DFT results

Formula & Space group & System & Functional & Electronic density of states near the Fermi level (within about 0.2 eV) [states/eV per atom] \\
\hline
tetragonal ZnSbBiS & P4/nmm & at 3 GPa & r²SCAN & 0.148 \\
trigonal Hf$_2$TiSe$_4$Te$_2$ & P3m1 & - & DFT-LDA & 0.326 \\